Calculated properties

| Compound | Symmetry | Case | Method | Remark | Result |
|---|---|---|---|---|---|
| silicon carbodiimide nitride (Si2CN4) | Aea2, no. 41 | Pd-on-C substitution, each chemical potential set to the energy per atom of the pure element | rev-vdW-DF2 with HSE06 band edges | not converged with the cell's size; not checked against measurements | E_form (E_F at midgap) 5.77 eV; equilibrium charge state for a mid-gap Fermi level -1 e |
| HCO adsorbed on Ir(211) precovered with 12.8 F per nm² | - | 1.09 nm² cell | rev-vdW-DF2 | the layer rearranges into a higher form than its reference, and a lower one may exist | smallest bond length between C of the adsorbate and Ir of the surface 1.97 Å; smallest bond length between O of the adsorbate and Ir of the surface 2.14 Å; length of the C–H bond in the adsorbed state 1.11 Å; length of the C–O bond in the adsorbed state 1.24 Å |
| CH2CHCH2 adsorbed on Al/Co-terminated CoAl(110) precovered with 6.6 AlCl per nm² | - | 0.91 nm² cell | r2SCAN+rVV10//rev-vdW-DF2 | the same calculation in rev-vdW-DF2 missed its lab check on clean surfaces; an adsorbed state may be short-lived; the slab's lower magnetic state isn't used | formation energy with CH4(g) and H2(g) as reference states 3.75 eV; E_ads − E_ads(clean surface), positive if weaker 1.61 eV |
| TiSi2O6 in the amorphous state | - | one NO molecule, at one cell's bottleneck, in a ring of 3 Ti, 3 Si and 6 O atoms, centred 2.16 Å from the nearest atom of the undisturbed glass, closest contact N to O 2.32 Å | transition-state theory on r2SCAN+rVV10 | not checked against measurements; a learned potential made the glass; the search can miss sites where the gas takes an electron or reacts; uncertain by an order of magnitude or more; a real film may be far more permeable | log10 permeability coefficient (mol m⁻¹ s⁻¹ Pa⁻¹) for that cell at 200 °C, dilute gas -23.5; log10 permeability coefficient (mol m⁻¹ s⁻¹ Pa⁻¹) for that cell at 400 °C, dilute gas -21.2; log10 permeability coefficient (mol m⁻¹ s⁻¹ Pa⁻¹) for that cell at 900 °C, dilute gas -18.7 |
| Q³ α-cristobalite SiO2(101) surface (4.9 SiOH nm⁻²) | - | band of the antisymmetric Mo-Cl stretch of Cl bonded to Mo (one mode per cell) at the reacting site before the step O-MoCl4* + H2S → O-MoCl3(SH)* + HCl (earlier: MoCl5 binds at O-H and loses Cl as HCl), cell area 1.6 nm² | rev-vdW-DF2 | not checked against measurements | infrared intensity per cell for polarization perpendicular to the surface 2.0 km/mol |
| F/Si(100)-(2×1) (1 ML, one F per dimer atom) | - | Ta atom (bonded to 5 N, and to F of the surface) of intact adsorbed Ta(NMe2)5, θ = 0.85 nm⁻² | HSE06 ΔSCF on r2SCAN+rVV10 geometries | its lab check passed, but had no case like this; its calibration, in a metal, may not carry over; at best metastable, as a reacted form is lower; less sure for a transition metal in a compound | Ta 4f7/2 BE (vs. E_vac of the adsorbate-free surface, one-point calibration to experiment) 30.81 eV |
| h-BN-like ZnO with 25% Cd substitution on the cation sublattice, layers constrained to be planar | - | epitaxial constraint: wurtzite-phase (0001), biaxial strain +1%, single quasirandom configuration, Zn36Cd12O48 | r2SCAN+rVV10 | not checked against measurements | lattice constant a 3.353 Å; c-axis lattice parameter 4.804 Å |
| single W adatom on the Mo(110) surface whose outermost layer is one-quarter Ge | - | - | r2SCAN+rVV10 | the added element's arrangement is assumed | shortest interatomic distance to Mo at the top of the lowest hopping barrier 2.27 Å; adatom height at the transition state of the easiest hop, relative to the clean surface's outermost atom 1.49 Å; net Bader charge at the saddle point of the lowest-energy hopping path -0.07 e; absolute Hirshfeld spin moment of the adatom at the saddle point of the easiest hop 0.00 μ_B |
| amorphous indium gallium zinc oxide with an atomic ratio of In:Ga:Zn = 2:1:1 | - | O atom (bonded to 1 In, 1 Ga and 2 Zn; 2.85 Å from the defect) at an O vacancy with one H 2.6 Å away (charge -1; as H on metal; the missing O was bonded to 2 In and 2 Zn; the metals nearest to the vacant site are Zn at 1.6 Å, In at 1.9 Å, In at 2.1 Å, Zn at 2.5 Å and Zn at 3.5 Å) | HSE06 on r2SCAN geometries | such values missed their lab check; a learned potential made the glass; metals trap two of the electrons, and in HSE06 such forms are almost never as stable as charge +1 | C_Q(¹⁷O) 3.25 MHz |
| the aqueous oxidation of the Si-Si bond of Si(OH)F-Si on an edge of a ten-atom cage cut from silicon and capped with H, as on a (100) face (a cluster model of silicon) by ClO⁻ | - | 3 further explicit waters, etchant at 1 mol/L, multistep oxidation | LC-ωPBE-D3(BJ)/SMD//B3LYP-D4 | this method missed its lab check; rough, as its top isn't a saddle; only the oxidant's O transfer was searched, and its Cl transfer may be much faster | Gibbs free energy barrier at 25 °C (largest rise from the reactants or any preceding minimum) 38.2 kJ/mol; log10 of the reaction rate per bond in 1/s from the Eyring equation at 25 °C with 1 M etchant 6.1 |
| the reaction Sc(acac)2* → Sc(CH3C(O)CHC(CH2)O)(acac)* + H* on Sc/Si-terminated ScSi(010) (axes c < a < b) | - | acac: acetylacetonate | rev-vdW-DF2 | - | length of the breaking C-H bond in the transition state 1.70 Å; absolute value of the transition-state imaginary frequency, frozen slab 873 cm-1; q_ads(TS), net Bader charge -1.94 e; ZPE correction to E_a,fwd -0.15 eV |
| zinc-blende boron arsenide | - | Ti-on-B substitution, total magnetic moment 0 μB for q = +1 and 1 μB for q = 0, metastable configuration at q = 0 | DD-r2SCAN | it has rearranged away from the named sites | trap level E_t − E_v (+1/0) 0.80 eV; donor ionization energy (+1/0) 1.08 eV |
| indium arsenide (InAs) | - | H-on-As substitution, charge state +2, H relaxed off-center, resembling an interstitial–vacancy pair | HSE06 (partly with r2SCAN force constants) + T-matrix | not checked against measurements; the defect's scattering is probably a little low; a charged defect's resonance can depend on the cell's size | first (lowest) phonon-scattering resonance frequency, from phase shifts, whether sharp or broad 1.1 THz |
| gaseous IrOF2 | - | name: difluorooxoiridium | binary-encounter-Bethe (BEB) theory on G0W0 levels//ωB97X-D3(BJ) | not checked against measurements | total electron ionization cross section at 100 eV 9.11 Å²; total electron ionization cross section at 200 eV 8.05 Å²; total electron ionization cross section at 500 eV 5.18 Å²; total electron ionization cross section at 1000 eV 3.26 Å² |
| gas-phase formation of SiF2I2 and H2 from SiHFI2 and HF by protonolysis | - | - | ωB97X-D3(BJ) | - | change in entropy from reactants to products at 298 K and 1 bar -30.7 J/(mol K); zero-point energy correction to the reaction enthalpy -12.7 kJ/mol |
| the gas-phase protolysis RhF6 + CH3OH → Rh(CH3O)F5 + HF | - | - | ωB97X-D3(BJ) | spin-contaminated; a ground state's spin is unsure | change in entropy from reactants to products at 298 K and 1 bar 6.0 J/(mol K); zero-point energy correction to the reaction enthalpy -13.7 kJ/mol |
| diamond-cubic Ge | Fd-3m | In on Ge's site next to a vacancy of Ge, at the measured lattice, charge -3 | r²SCAN | such values missed their lab check; one k-point can split like atoms by about 0.3 eV | initial-state contribution to the Ge 2p XPS binding-energy shift from the pristine crystal, averaged over 6 atoms 2.8 Å from the defect centre -0.93 eV; initial-state contribution to the Ge 2p XPS binding-energy shift from the pristine crystal, averaged over 5 atoms 4.2 Å from the defect centre -0.72 eV; initial-state Ge 2p core-level binding energy shift relative to the pristine crystal, averaged over 5 atoms at 4.9 Å from the defect center (lower value of 2 inequivalent site types at that distance) -0.44 eV; initial-state Ge 2p core-level binding energy shift relative to the pristine crystal for an atom 4.9 Å from the defect center (higher value of 2 inequivalent site types at that distance) -0.41 eV |
| wurtzite GaN with 8.33% Ca and 8.33% Sn on the cation sublattice | - | zero pressure, single Ga40Ca4Sn4N48 SQS realization, uniform (no nucleation or domain walls) switching through the layered hexagonal structure | r2SCAN+rVV10 | not checked against measurements | ΔE_sw (switching barrier) 388.8 meV per formula unit; total energy change on polarization reversal with the dopant configuration frozen 6.4 meV per formula unit; ½ΔP on switching, c-axis component 126.3 μC cm⁻² |
| diffusion of the pair of substitutional Sn and a vacancy on Al sites along the Σ3 (111)[1-10] symmetric tilt grain boundary in CsCl-type IrAl | - | - | RPBE | not checked against measurements | migration barrier along [1-10] 1.64 eV; migration barrier along [11-2] 1.64 eV; lowest-direction migration energy relative to bulk -0.59 eV; migration barrier in the easiest direction minus the bulk's, plus the segregation energy -0.99 eV |
| a-GaZnO (Ga:Zn = 5:1) | - | O atom (bonded to 1 Ga and 2 Zn; 3.49 Å from the defect) at an O vacancy holding one H (charge +1; as H on metal; the missing O was bonded to 3 Ga; nearest metals Ga at 1.9 Å, Ga at 2.0 Å, Ga at 2.3 Å, Ga at 3.4 Å and Ga at 3.4 Å) | HSE06 on r2SCAN geometries | such values missed their lab check; a learned potential made the glass | C_Q(¹⁷O) 5.44 MHz |
| CO(ads) on bare monoclinic-phase ZrO2(001) | - | adsorbed as the whole molecule, 0.93 per square nanometre | RPBE-D3//r2SCAN+rVV10 | the surface is metastable, as it has a lower form; a bond of the surface opens | binding energy to the surface (negative if bound) -0.67 eV |
| β-Si3N4 (10-10) facet functionalized with NH2 at 4.5/nm² and NH at 4.5/nm² | - | C atom (bonded to 3 H and N; one of 8 alike) of intact adsorbed Hf(NMe2)4, θ = 0.76 nm⁻² | PBEsol ΔSCF on r2SCAN+rVV10 geometries | its lab check passed, but had no case like this | C 1s BE (vs. E_vac of the adsorbate-free surface, one-point calibration to experiment) 288.98 eV |
| aluminum arsenide (AlAs) | - | vacant Al site, total magnetic moment 2 μB for q = -1 and 1 μB for q = -2 | HISS | the spin is unsure; such values missed their lab check | energy released on relaxing charge state -1 from the equilibrium geometry of charge state -2 to its own 0.33 eV; dimensionless Huang–Rhys coupling constant S for the defect relaxing in charge state -1 from its charge -2 geometry 21; energy of the effective phonon mode at charge -1, 1D configuration coordinate for the -1/-2 transition 15 meV; energy released on relaxing charge state -2 from the equilibrium geometry of charge state -1 to its own 0.39 eV; dimensionless Huang–Rhys coupling constant S for the defect relaxing in charge state -2 from its charge -1 geometry 24; energy of the effective phonon mode at charge -2, 1D configuration coordinate for the -1/-2 transition 15 meV |
| reaction W((CH3)3CN)2(N(CH3)2)2(g) + 2 SiCl4(g) + 5 H2(g) → WSi2(s) + 2 CH3C(CH2)CH3(g) + 2 CH3NCH2(g) + 8 HCl(g) + 2 NH3(g) | - | - | optB88-vdW//rev-vdW-DF2 | this method missed its lab check, putting depositions too far uphill | electronic contribution to the reaction energy 8.54 eV; thermodynamic driving force as ΔG of reaction at 200 °C, each gas at 1 bar 3.66 eV; thermodynamic driving force as ΔG of reaction at 300 °C, each gas at 1 bar 2.67 eV; thermodynamic driving force as ΔG of reaction at 400 °C, each gas at 1 bar 1.70 eV |